First-principles data

compound	case	functional	remark	Te p level centre in the conduction band, measured from the valence-band maximum [eV]	bottom of the Te p level in the conduction band (above the valence band edge) [eV]	top of the tellurium p level in the conduction band, referenced to the valence band top [eV]	Te p-level occupancy in the conduction band [%]	share on Te of the Te p level in the conduction band [%]
diamond (Fd-3m) with Te_C defects at a concentration of 2.8×10²¹ cm⁻³ (site fraction 1.56%)	without spin-orbit coupling, r2SCAN cell size and shape kept as before doping, periodically spaced neutral dopants, local point group 3m	LAK on r2SCAN geometries	not checked against measurements; another form is close in energy, and other methods may prefer it	5.48	4.96	5.79	0.0	32